Simulation summary

When C16H15NOS in Cc, No. 9 is calculated with r²SCAN+rVV10 shifted to the HSE06 gap, the long-wavelength limit of the optical refractive index n∞ is 1.78, the electronic dielectric constant is 3.17, the refractive index at 589 nm is 1.82, the static electronic birefringence is 0.098, the birefringence value (Δn) at λ = 589 nm is 0.111 and the V-number is 27. When Rb2MnVF6 in Fm-3m, No. 225 is calculated with r²SCAN+U shifted to the HSE06 gap, the long-wavelength limit of the optical refractive index n∞ is 1.53, the electronic dielectric constant is 2.34, the refractive index at 589 nm is 1.54, the V-number is 60, the E_onset (direct absorption, α = 1/μm) is 4.57 eV and the calculated absorption onset relative to the band gap is 0.95 eV. When C5H5AgN2O4 in C2/c, No. 15 is calculated with r²SCAN+rVV10 shifted to the HSE06 gap, the long-wavelength limit of the optical refractive index n∞ is 1.79, the electronic dielectric constant is 3.19, the refractive index at 589 nm is 1.83, the static electronic birefringence is 0.343, the birefringence value (Δn) at λ = 589 nm is 0.381 and the V-number is 27. We ran r²SCAN+rVV10 shifted to the HSE06 gap on Ba3V2Se3S4 in P63, No. 173 and found that its long-wavelength limit of the optical refractive index n∞ is 2.58, its electronic dielectric constant is 6.65, its refractive index at 589 nm is 2.43, its static electronic birefringence is 0.348, its birefringence value (Δn) at λ = 589 nm is 1.508 and its E_onset (direct absorption, α = 1/μm) is 1.75 eV.